{"formula": "N dangling bond (backed by two Si) with added F near the interface of Si3N4 on the polar faces of Al0.25Ga0.75N", "case": "a-Si3N4, 3.3 Å from interface 1 on metal-polar Al0.25Ga0.75N(0001)", "xc": "HSE", "remark": "one site in one model; the site was built around H, so may be tight; a lower structure may be missing; a nearby site is lower; a lower state of another sort isn't counted; not checked against measurements", "dissociation energy for release of a free F atom, defect charge q = 0 in both initial and final states [eV]": 2.41, "binding energy with respect to free atomic fluorine (positive if favorable) for a Fermi level at the Al0.25Ga0.75N valence band edge [eV]": 2.13}
{"formula": "reaction Cu(cyclo[CCH2CH2CHCHCH2CH2CH])(hfac)* → Cu(hfac)* + cyclo[CCH2CH2CHCHCH2CH2CH]* on Al/Cu-terminated θ-CuAl2(101)", "case": "hfac: hexafluoroacetylacetonate", "xc": "harmonic transition-state theory on RPBE//rev-vdW-DF2", "remark": "the saddle has no imaginary mode on a rigid slab; the barrier may be too low, as DFT didn't follow the whole path", "decadic logarithm of the forward rate coefficient in s⁻¹ at 200 °C": 12.5, "decadic logarithm of the forward rate coefficient in s⁻¹ at 300 °C": 12.6, "decadic logarithm of the forward rate coefficient in s⁻¹ at 400 °C": 12.6, "log10 of the reverse reaction rate per site in s⁻¹ at unit coverages and 300 °C": 3.1}
{"formula": "amorphous oxide with a metal composition of In:Ga:Zn = 1:3:2", "case": "O atom (neighbours Ga at 1.83 Å (which has 4 O), Ga at 1.89 Å (4 O), Zn at 2.18 Å (5 O), In at 2.50 Å (6 O); 3.86 Å from the defect) at an O vacancy (charge +2; the missing O was bonded to 3 Ga; nearest metals Ga at 1.9 Å, Ga at 2.1 Å, Ga at 2.4 Å, Ga at 3.3 Å and Ga at 3.3 Å), spectrum broadened by 1 eV, photon energies calibrated using the experimental ZnO peak", "xc": "LAK with a full core hole on r2SCAN geometries", "remark": "not checked against measurements; a learned potential made the glass; includes a lasting rearrangement of the glass", "X-ray absorption cross-section σ at O K-edge peak 1 of 3 [Mb]": 1.12, "O K-edge absorption cross section at the 2nd of 3 peaks [Mb]": 0.89, "O K-edge absorption cross section at the 3rd of 3 peaks [Mb]": 0.67}
{"formula": "bare Al(111)", "case": "surface Al atom (bonded to 4 Al, and to 2 N of the adsorbate; 0.5 Å above the adsorbate-free surface's top heavy atom) beside the adsorbed product of the step N2H4 → NH2* + NH2* (N2H4 dissociates at its N-N bond), coverage 0.91 per nm²", "xc": "r2SCAN+rVV10", "remark": "the product may have lower forms", "d_min(Al–Al) [Å]": 2.85, "longest Al-Al bond distance [Å]": 2.90, "r(Al_surf–N_ads) [Å]": 2.00}
{"formula": "isolated slab with 6 metal-atom layers built from bulk antipolar Pbca HfO2 in the (001) orientation", "case": "indices referred to a 10.0 × 5.2 × 5.0 Å cell, clean surfaces, 2 Al substituting for Hf and 1 O vacancy per 52 Å² surface cell, dopants in the second cation layer from the surface", "xc": "PBEsol on r2SCAN+rVV10 geometries", "remark": "the same calculation in r2SCAN+rVV10 missed its lab check; includes a move of the O vacancy to the surface; the doped film is only metastable with the dopants in the middle", "dopant site energy relative to the mid-film position (negative = more stable) [eV per Al]": -0.836}
{"formula": "interstitial H in amorphous InGaZnO4 of low density (5.53 g/cm³)", "case": "mean over sites", "xc": "HSE06 (relaxed in HSE06) + transition-state theory with r2SCAN prefactors", "remark": "a learned potential made the glass; not checked against measurements; leaves out hops that are too fast for the theory, which lowers the mean", "log10 of the proton hop rate (s⁻¹) to another O, lowest-barrier hop, charge state +1, 400 °C": 7.8}
{"formula": "gaseous GaH3(PMe3)", "case": "name: trihydrido(trimethylphosphine)gallium", "xc": "binary-encounter-Bethe (BEB) theory on Hartree-Fock orbitals with an ωB97M-V threshold", "remark": "this method missed its lab check", "peak total electron-impact ionisation cross-section [Å²]": 16.0}
{"formula": "otherwise hydrogen-covered silicon (110) face", "case": "gain peak (mostly the scissor of BH2 bonded to Ge) in the infrared difference spectrum (after less before, reacting groups only, field normal to the surface, 20 cm-1 line width) of the step BH3(g) → BH2* + H* (at two bonded surface atoms (bare Ge and bare Ge)), simulation cell of 1.3 nm²", "xc": "r2SCAN+rVV10", "remark": "the product may have lower forms", "harmonic frequency [cm-1]": 1120}
{"formula": "solid Co(C19H29Si) (C19H29Si has SMILES CC1=C(C)C(C[Si]([c-]2cccc2)(C(C)C)C(C)C)=C1C)", "case": "molecular crystal, space group P21/c, 4 formula units per primitive cell", "xc": "rev-vdW-DF2", "remark": "this method missed its lab check on differences between like compounds; this functional's sublimation energies depend on the pseudopotentials", "magnitude of the static lattice energy (vibrations neglected) [kJ mol⁻¹]": 118.9, "latent heat of sublimation at 298 K, estimated by subtracting 2RT from the static energy [kJ mol⁻¹]": 114.0, "energy cost of breaking up the lattice into free molecules without geometry relaxation [kJ mol⁻¹]": 121.5, "energy change on relaxing an isolated molecule from its crystal geometry [kJ mol⁻¹]": -2.6}
{"formula": "argutite (GeO2)", "case": "O vacancy (V_O), N↑ − N↓ equivalent to 0 μB at q = +2 and 1 μB at q = +1", "xc": "HISS", "remark": "one charge is never the lowest (negative U); such values missed their lab check", "reorganisation energy λ for q = +2, starting at the q = +1 equilibrium geometry [eV]": 1.57, "HR factor, q = +2, starting at the q = +1 geometry": 34, "energy of the effective phonon mode at charge +2, 1D configuration coordinate for the +2/+1 transition [meV]": 41, "energy of the effective phonon mode at charge +1, 1D configuration coordinate for the +2/+1 transition [meV]": 46, "0 K emission peak width (FWHM) for capture of a VBM hole by the +1 charge state [eV]": 0.68}
{"formula": "WC", "sg": "P-6m2", "case": "dissolved Ga, rich limits set by the pure elements or spontaneous vacancies, ignoring other compounds", "xc": "RPBE on r2SCAN geometries", "remark": "not checked against measurements", "Q_int (equilibrium, W-rich, from the most stable site) [eV]": 5.41, "Q_int (equilibrium, C-rich, from the most stable site) [eV]": 5.82}
{"formula": "amorphous In-Ga-Zn oxide (In:Ga:Zn = 3:1:1)", "case": "In atom (bonded to 6 O; 3.05 Å from the defect) at an O vacancy holding one H (charge -1; as H on metal; the missing O was bonded to 3 In and 1 Ga; nearest metals Ga at 1.6 Å, In at 1.8 Å, In at 2.3 Å, In at 2.7 Å and In at 3.4 Å)", "xc": "r²SCAN", "remark": "not checked against measurements; a learned potential made the glass; metals trap two of the electrons, and in HSE06 such forms are almost never as stable as charge +1; without the cell's charged background, about 0.2 eV higher per unit of positive charge; with the core hole its sign may differ", "initial-state In 1s core-level shift (CLS) from the mean In binding energy in the defect-free film [eV]": -0.08, "initial-state In 1s core-level binding energy shift relative to the same atom in the defect-free structure [eV]": -0.05}
{"formula": "reaction Zr(CH3)2(Cp)* → Zr(CH3)2* + (Cp)* on Al-terminated D023-ZrAl3(110)", "xc": "rev-vdW-DF2", "remark": "a much lower path may exist; DFT didn't follow the whole path", "Zr-C separation at the saddle point for the dissociating bond [Å]": 3.51, "TS imaginary mode frequency with a frozen slab (absolute value) [cm-1]": 21, "net QTAIM charge on the adsorbate in the transition state [e]": -0.71, "ΔZPE‡ (forward) [eV]": -0.12}
{"formula": "amorphous oxide with a metal composition of In:Ga:Zn = 1:3:6", "case": "O atom (bonded to 1 Ga and 3 Zn at 1.88 to 2.11 Å), quenched sample no. 5, free of defects", "xc": "r2SCAN with semicore states", "remark": "such values missed their lab check; a learned potential made the glass", "nuclear quadrupole coupling constant C_Q of ¹⁷O [MHz]": -1.86}
{"formula": "P21/c monoclinic Hf0.5Zr0.5O2 with cation-site Gd (12.5%) and anion-site F (6.25%)", "case": "cell and ions relaxed to zero stress, single Hf14Zr14Gd4O60F4 SQS cell", "xc": "r2SCAN+rVV10", "remark": "not checked against measurements", "bulk modulus (Voigt–Reuss–Hill average) [GPa]": 171, "Hill-averaged shear modulus [GPa]": 86}
{"formula": "hexagonal BN", "case": "O–N complex (O_N–N_B), at the measured lattice, charge 0, spin 1/2, about Cs symmetry, nucleus: B with 1 O at 1.37 Å and 2 N at 1.43 to 1.45 Å, 2.9 Å from the atom with the most spin, mean of 2 alike", "xc": "PBEsol on HSE06 geometries", "¹¹B isotropic HFCC [MHz]": 0.15, "dipolar hyperfine coupling T of ¹¹B (A∥ = a_iso + 2T) [MHz]": 0.55, "¹¹B quadrupolar coupling constant CQ [MHz]": 3.39, "∫(ρ↑ − ρ↓) dV over the atom's Voronoi cell [electrons]": 0.004}
{"formula": "Sn_5/β-Si3N4(10-10), NH2 density 4.5 nm⁻², NH density 4.5 nm⁻²", "case": "lowest-energy geometry found, no chemical reaction with the support", "xc": "r2SCAN+rVV10", "remark": "this method missed its lab check", "Eb = (E_slab + n E_atom − E_cluster/slab)/n [eV]": 2.79, "E_3 + E_2 − EN (adsorbed clusters, N the total number of atoms) [eV]": 3.03}
{"formula": "missing O atom near the interface of amorphous HfO2 with amorphous SiO2, atomistic model 2", "case": "1.0 Å into the amorphous HfO2 from interface 1, total charge 0, reaction: the O vacancy + H2 → 2 H on its cations", "xc": "r2SCAN+rVV10 + transition-state theory with a kT/h prefactor", "remark": "one path at one site in one model; the H2 is bound to the site; not checked against measurements", "common logarithm of the zero-point-corrected back-reaction rate in s⁻¹ at 125 °C": -3.9, "common logarithm of the zero-point-corrected back-reaction rate in s⁻¹ at 400 °C": 3.2}
{"formula": "hydroxylated α-Al2O3 substrate, (0001) face, bridging OH site density 15.3 nm⁻²", "case": "reaction O-H* + Co(iPr-amd)2 → O-Co(iPr-amd)* + HiPr-amd (first ligand exchange; iPr-amd = N,N'-diisopropylacetamidinato), surface supercell of 1.37 nm²", "xc": "rev-vdW-DF2//r2SCAN+rVV10", "remark": "r2SCAN+rVV10 missed its lab check on barriers; crowded by its periodic images", "transition-state energy relative to the adsorbed state [eV]": 0.62, "energy of the transition state above the separated reactants [eV]": -0.33, "barrier for the back reaction of the adsorbed products [eV]": 0.33}
{"formula": "Al1 N1", "sg": "P6_3mc, #186", "case": "(11-22) cleavage, wurtzite, corrugated cut with the two sides interlocking by 0.31 Å, Al-terminated on one side and N-terminated on the other", "xc": "HSE06 on r2SCAN geometries", "remark": "not checked against measurements; may depend on the slab's thickness", "relaxed W_sep (1×1 cell, total for the two surfaces) [J/m2]": 7.57}
{"formula": "amorphous oxide with a metal composition of In:Ga:Zn = 2:3:1", "case": "O atom (neighbours Ga at 1.81 Å (which has 4 O), Ga at 1.85 Å (3 O), In at 2.24 Å (6 O); 3.26 Å from the defect) at an O vacancy (charge 0; the missing O was bonded to 1 In and 2 Ga; nearest metals Ga at 1.7 Å, Ga at 1.8 Å, In at 2.6 Å, In at 3.2 Å and Zn at 3.5 Å)", "xc": "LAK with a full core hole on r2SCAN geometries", "remark": "such values missed their lab check; a learned potential made the glass", "O K-edge absorption onset shift relative to the same atom without the defect [eV]": -0.36, "ΔE_centroid (O K-edge XAS, relative to the same atom without the defect) [eV]": 0.32}
{"formula": "lone Ir adatom on biaxially stretched graphene (1.5% tensile strain)", "xc": "transition-state theory on PBEsol with r2SCAN+rVV10's prefactor", "remark": "the same calculation in r2SCAN+rVV10 missed its lab check on barriers; only a scale, as the barrier is under 3 kT", "surface-diffusion hop rate per path, lowest-barrier direction, 250 °C [s⁻¹]": 8.4e+10, "surface-diffusion hop rate per path, lowest-barrier direction, 400 °C [s⁻¹]": 1.5e+11}
{"formula": "holmium-doped HfO2, antipolar orthorhombic phase (Pbca), 12.5% of cation sites doped, 3.12% of oxygen sites vacant as compensation", "case": "cell and ions relaxed to zero stress, single Hf28Ho4O62 SQS cell", "xc": "GGA-PBEsol", "remark": "not checked against measurements", "relative energy with respect to the ferroelectric Pca2_1 phase [meV per formula unit]": -2.9}
{"formula": "gaseous Sc(vinyl)3⁻", "case": "doublet, rearranged, anion of: trivinylscandium", "xc": "ωB97X-D3(BJ)", "ZPVE [eV]": 3.263}
{"formula": "dissociation of AlH(CH3)2* into AlH(CH3)* and CH3* on the Al-terminated Al3Ta(110) slab precovered by CH3 at 8.6 per nm²", "case": "A = 1.4 nm²", "xc": "optB88-vdW//rev-vdW-DF2", "remark": "the same calculation in rev-vdW-DF2 missed its lab check on clean surfaces' barriers; an adsorbed state may be short-lived; the layer has a lower arrangement that the search missed; the surface itself rearranges; the layer rearranges into a higher form than its reference, and a lower one may exist; only an estimate, as no saddle converged; a reactant or product has no intact minimum", "ETS − EIS, with the adsorbed reactant as initial state [eV]": 0.68}
{"formula": "capacitor at V = 0 (film: wurtzite Al0.67Sc0.33N (0001), both electrodes: TiN (111) with Ti termination)", "case": "8 cation planes thick, ordered alloy with zigzag chains of the rarer cation, rock-salt TiN strained to fit the film, single domain, with Y in place of all the outermost cations at its top interface, at the bottom electrode", "xc": "r2SCAN+rVV10", "remark": "this method missed its lab check; the electrode is strained by up to 5.6%; an interface reacted; carriers spilled into the film in r2SCAN+rVV10, so barriers and fields reflect a pinned band edge, not the interface; includes any change in the interface's bonding", "change in electron Schottky barrier height on polarization reversal (P away from minus toward the electrode) [eV]": -1.15, "effective screening length of the electrodes [Å]": -0.043}
{"formula": "FeF3(01-12) at its fivefold site", "case": "reaction Fe* + F* + HBr(g) → FeBr* + HF(g) at a top Fe atom (originally bonded to 5 F), 1.33 nm² cell", "xc": "r2SCAN+rVV10", "remark": "not checked against measurements; a state may be metastable", "reaction energy of the ligand uptake step [eV]": -0.27}
{"formula": "sphalerite (ZnS)", "case": "interstitial H atom (H_i), orthorhombic C_2v center, charge q = -1", "xc": "r²SCAN", "H–Zn separation averaged over 2 neighbours of the defect's hydrogen atom (64-site supercell, single-k-point sampling) [Å]": 1.780, "total spin moment m_spin [μB]": 0}
{"formula": "prereaction complex for the ligand exchange Ti(CH3)Cl3(g) + AlH(CH3)2(g) → TiHCl3(g) + Al(CH3)3(g)", "case": "multiplicity = 1", "xc": "ωB97X-D3(BJ)", "Ti-C internuclear distance for the bond broken in going from reactants to products [Å]": 2.05, "MBO of the Ti–C bond that breaks in the reaction": 1.18, "Al-H internuclear distance for the bond broken in going from reactants to products [Å]": 1.72, "MBO of the Al–H bond that breaks in the reaction": 0.38, "Ti–H distance (bond formed in the reaction) [Å]": 1.77, "Ti–H Mayer BO (bond made in the reaction)": 0.56}
{"formula": "a-In-Zn-O (cation ratio In:Zn = 1:5)", "case": "In atom (bonded to 4 O at 1.98 to 2.14 Å), quenched sample no. 5, free of defects", "xc": "r2SCAN with semicore states", "remark": "such values missed their lab check, which had only other elements; a learned potential made the glass; the sign means little, as η is near 1", "¹¹⁵In nuclear quadrupole coupling constant (C_Q) [MHz]": -315}
{"formula": "a-Ga-Zn-O (cation ratio Ga:Zn = 2:1)", "case": "O atom (bonded to 3 Ga and 1 Zn at 1.90 to 2.24 Å), quenched sample no. 3, free of defects", "xc": "LAK on r2SCAN geometries", "remark": "such values missed their lab check; a learned potential made the glass", "nuclear quadrupole coupling constant C_Q of ¹⁷O [MHz]": 3.49}
{"formula": "a single Co adatom on two layers of pseudomorphic Ru on Ir(111)", "xc": "r2SCAN+rVV10", "remark": "this method missed its lab check on metal adatoms; the added element's arrangement is assumed", "ΔE_ads from the free atom (negative = exothermic) [eV]": -4.016}